First-principles data

formula  functional  remark  result
BN(a) → B(a) + N(a) dissociation step on the Si-terminated (112) facet of tetragonal MoSi<sub>2</sub>  harmonic transition-state theory on r2SCAN+rVV10//rev-vdW-DF2  the same calculation in rev-vdW-DF2 missed its lab check on barriers; the surface itself rearranges; an adsorbed atom has sunk below the surface  log10 of the reverse rate constant in s⁻¹ at 300 °C, per site at unit coverages -1.1
Mo(C<sub>2</sub>H<sub>5</sub>)I<sub>3</sub>* → MoI<sub>3</sub>* + C<sub>2</sub>H<sub>5</sub>* on Mo(110)  harmonic transition-state theory on optB88-vdW//rev-vdW-DF2  the same calculation in rev-vdW-DF2 missed its lab check on barriers; a bond is so stretched that an adsorbate may be little more than its pieces; the barrier may be too low, as DFT didn't follow the whole path  log10 of the reverse rate constant in s⁻¹ at 300 °C, per site at unit coverages 6.6
the reaction SiHF2* → SiF2* + H* on Ru(0001)  harmonic transition-state theory on optB88-vdW//rev-vdW-DF2  the same calculation in rev-vdW-DF2 missed its lab check on barriers  log10 of the reverse rate constant in s⁻¹ at 300 °C, per site at unit coverages 12.4
splitting of surface-bound HCN into surface-bound CH and one nitrogen adatom on the silicon/titanium-terminated (131) face of C54 TiSi<sub>2</sub> (a-axis shortest, c-axis longest)  harmonic transition-state theory on optB88-vdW//rev-vdW-DF2  the same calculation in rev-vdW-DF2 missed its lab check on barriers  log10 of the reverse rate constant in s⁻¹ at 300 °C, per site at unit coverages -3.1; log10 of the probability of reaction per surface impingement from the gas at 300 °C 0.0